[RPBE] Σ5 (310)[001] symmetric tilt grain boundary in bcc Mo, loaded normal to the GB at 0 K, lateral dimensions fixed, 26-site bicrystal, minimum width 3.2 Å, GB spacing 13 Å, 450 eV cutoff, strain relative to the clean bicrystal length, tension positive: tensile stress at 0% strain = -0.6 GPa, tensile stress at 3% strain = 9.7 GPa, tensile stress at 6% strain = 18.0 GPa, tensile stress at 9% strain = 24.1 GPa, tensile stress at 12% strain = 28.6 GPa, tensile stress at 13.5% strain = 30.1 GPa